First-principles data

formula, symmetry, case, method, remark, result
Ga2Cu3Ni3, Pmmm, -, PET-OMat-S (machine-learned potential), -, lowest zone-center optical phonon frequency (negative if imaginary) 129.1 cm⁻¹
CsNa2Sb, R-3m, -, PBEsol, -, lowest zone-center optical phonon frequency (negative if imaginary) 34.23 cm⁻¹
MgCa2SO6, Fm-3m, -, PBEsol, -, lowest zone-center optical phonon frequency (negative if imaginary) -153.8 cm⁻¹; direction-averaged optical dielectric constant 3.722; mean long-wavelength refractive index 1.929; birefringence (ne − no) 0.000
NbTaSe5, Pm, -, MACE-MPA-0 (machine-learned potential), -, lowest zone-center optical phonon frequency (negative if imaginary) -35.20 cm⁻¹
Mn2U, Cmcm, -, PET-OMat-S (machine-learned potential), doubtful: it relaxed to a cell whose proportions differ from the given one's by over 8%, lowest zone-center optical phonon frequency (negative if imaginary) 25.83 cm⁻¹
ScTiBr6, R-3, -, PET-OMat-S (machine-learned potential), -, lowest zone-center optical phonon frequency (negative if imaginary) 59.59 cm⁻¹
ordered GaTe0.5Se0.5, P63mc, (0001) in-plane biaxial strain of +0.8%, rev-vdW-DF2, -, lowest zone-center optical phonon frequency (negative if imaginary) 22.58 cm⁻¹
Ca5Pb4Al, P4/mmm, -, PBEsol, -, lowest zone-center optical phonon frequency (negative if imaginary) 30.09 cm⁻¹